When the band of the C-H stretch of CH bonded to two C and Cu (one mode per cell) at the reacting site after the step aniline → NHPh* + H* (aniline dissociates at a bond to H) on bare Cu(111) (0.9 nm² cell) is calculated with r2SCAN+rVV10 (remark: not checked against measurements; the product may have lower forms), the IR intensity per cell from the dynamic dipole normal to the surface is 0.4 km/mol.

We ran r2SCAN+rVV10 on the band of the antisymmetric deformation of CH3 bonded to N (8 modes per cell) at the reacting site after the step SiMe2(NMe2)2 → SiMe2(NMe2)* + NMe2* on bare m-HfO₂(1̄11) (1.3 nm² cell) (remark: such values missed their lab check in r2SCAN+rVV10; the product may have lower forms) and found that its minimum harmonic wavenumber among the band's modes is 1458 1/cm, its harmonic frequency ω of the band's highest-frequency mode is 1505 1/cm, its harmonic IR band position for out-of-plane polarization is 1490 1/cm and its harmonic frequency for in-plane polarization is 1482 1/cm.

When a ligand-exchange intermediate for RhHCl₂(g) + BH₃(g) → RhH₂Cl(g) + BH₂Cl(g) (triplet, with both the old and the new bonds, off the path) is calculated with ωB97X-D3(BJ), the Rh–Cl distance (bond broken in the reaction) is 2.56 angstrom, the MBO(Rh–Cl) for the bond broken during the reaction is 0.39, the B–H distance (bond broken in the reaction) is 1.36 angstrom, the MBO(B–H) for the bond broken during the reaction is 0.52, the Rh–H distance (bond formed in the reaction) is 1.73 angstrom and the Rh-H Mayer bond order (bond formed by the reaction) is 0.41.

When an O atom (bonded to 1 In, 1 Ga and 2 Zn; 3.26 Å from the defect) at an O vacancy (charge 0; the missing O was bonded to 4 Zn; nearest metals Zn at 1.6 Å, Zn at 1.7 Å, Zn at 1.8 Å, Zn at 1.8 Å and Ga at 3.5 Å) in amorphous In-Ga-Zn-O (In:Ga:Zn = 1:1:4) is calculated with DFT-r2SCAN (remark: such values missed their lab check; a learned potential made the glass; the sign means little, as η is near 1), the ¹⁷O quadrupole coupling C_Q (eQV_zz/h) is -1.55 MHz and the quadrupolar asymmetry is 0.94.

When an N atom (bonded to 2 H and N, and to Ti of the surface; one of 2 alike) of intact adsorbed N2H4 on hydroxylated anatase TiO₂ (001) facet with 4.7 singly coordinated OH groups per nm² (coverage 0.78 per nm²) is calculated with HSE06 ΔSCF on r2SCAN+rVV10 geometries (remark: not checked against measurements; the real surface's full reconstruction is left out), the N 1s core-level shift (CLS) from the line of N with bonds to 2 H and to N in gas-phase N₂H₄ is 0.73 eV.

When the pre-reactive complex for gas-phase ligand exchange between SiH₂(CH₃)₂ and AlH₃ to form SiH₃CH₃ and AlH₂(CH₃) (singlet) is calculated with PW6B95-D3(BJ)//ωB97X-D3(BJ) (remark: not checked against measurements), the H(298 K) − ΣH(free reactants, 298 K) is -39.5 kJ mol⁻¹.

When cleavage of SiHCl₃* into SiHCl₂* and Cl* on NiSi(111) with Ni/Si termination and 1.9 preadsorbed EtCp per nm² (1.54 nm² cell) is calculated with rev-vdW-DF2 (remark: the layer rearranges into a higher form than its reference, and a lower one may exist), the Si–Cl distance in the transition state, breaking bond is 2.17 angstrom, the magnitude of the imaginary vibrational wavenumber at the saddle point, slab kept rigid is 163 1/cm, the net Bader charge of the adsorbate at the transition state is -0.28 e and the ZPE difference between transition state and initial state is -0.04 eV.

We ran harmonic transition-state theory on r2SCAN+rVV10//rev-vdW-DF2 on the reaction Si2Cl6* → SiCl2SiCl3* + Cl* on Si-terminated CoSi2(111) precovered with 2.7 Me-amd per nm² (1.49 nm² cell, Me-amd: N,N'-dimethylacetamidinate) (remark: the same calculation in rev-vdW-DF2 missed its lab check on clean surfaces' barriers; the layer has a lower arrangement that the search missed; the barrier may be too low, as DFT didn't follow the whole path; may be too fast, as any rise to the separated fragments isn't counted) and found that its log10 k_fwd (s⁻¹) at 200 °C is 7.3, its log10 k_fwd (s⁻¹) at 300 °C is 8.3, its log10 k_fwd (s⁻¹) at 400 °C is 9.0 and its decadic logarithm of the reactive sticking coefficient at 300 °C in the absence of blocking by the layer is -3.2.

When substitutional Co on the Zr site in PbZrO₃ (lead zirconium oxide) (space group Pbam) is calculated with DFT-r2SCAN, the nearest-neighbor Co-O distance (charge state +7) is 1.81 angstrom, the Co off-site displacement, q = +7 is 0.19 angstrom, the nearest-neighbor Co-O distance (charge state -2) is 2.06 angstrom, the Co off-site displacement, q = -2 is 0.04 angstrom, the nearest-neighbor Co-O distance (charge state -5) is 1.85 angstrom and the Co off-site displacement, q = -5 is 1.29 angstrom.

When a Si dangling bond (backed by two Si and one Ge, a centre of the Pb family) with P in place of the Si near the interface of SiO₂ on Si₀.₅Ge₀.₅(001) pseudomorphic to Si (0.9 Å into the Si0.5Ge0.5 from interface 1) is calculated with DFT-HSE06 (remark: one site in one model), the spin-only total magnetic moment of the supercell, charge state 0 is 0.00 μ_B, the closest-neighbor bond length of the P atom, to Si, charge state 0 is 2.234 angstrom and the IAO charge of the P atom, charge state 0 is -0.25 e.

We ran r2SCAN+rVV10 on the reaction O-Ru(C5H5)* + O3 → O-Ru(C5H5O3)* (oxidant's insertion; following O-H* + RuCp2 → O-Ru(C5H5)* + CpH; the grafted Ru is bonded to one O and one OH of the surface) on α-cristobalite SiO₂(101) with single silanols (one OH per surface Si) at 4.9 per nm² (1.63 nm² cell) (remark: not checked against measurements; the surface has already gained unpaired spins) and found that its adsorption energy before reaction (negative if bound) is -1.19 eV.

We ran DFT-r2SCAN on the (101̄1) face of MoSi₂ (moly disilicide) (space group P6₂22) (C40 structure, 17.0 Å slab, relaxed in the 1×1 cell, a cut that shares one atomic plane's atoms between the two sides, with Si outermost on both sides, for the Mo atom 1.10 Å below the outermost atom) (remark: r2SCAN probably overstates the clean faces' magnetism; treated as a metal, though r2SCAN gives it a small gap) and found that its outward displacement from the ideal bulk position is -0.07 angstrom, its in-plane displacement from the bulk position is 0.08 angstrom, its Bader charge is 0.23 e and its shortest molybdenum-silicon distance is 2.49 angstrom.